Computed values

CuLaP2S6 monolayer, CuInP2S6 structure type, fixed-lattice uniform reversal / r2SCAN meta-GGA (remark: not checked against measurements) / E_b for polarization reversal 246.26 meV per 10-atom cell